Computed values

With r2SCAN+rVV10, we obtain for In4Se3S [P6_3mc, #186] an energy above hull (E_hull) of 8 meV per atom, a cohesive energy of 3.38 eV/atom and a theoretical density of 5.27 g/cm^3.
With DFT (r2SCAN), we obtain for Th2N2S [P-3m1, #164] (at 600 K) a lattice thermal conductivity κ_L of 7.8 W/m·K, an isotopically pure lattice thermal conductivity of 7.8 W/m·K, a polycrystalline lattice thermal conductivity (100 nm grain size) of 5.1 W/m·K, a lattice component of thermal diffusivity of 3.8 mm²/s, a volumetric heat capacity at constant volume of 2.04 MJ/(m³ K) and a heat-capacity-weighted anharmonic phonon linewidth as a percentage of frequency of 1.8.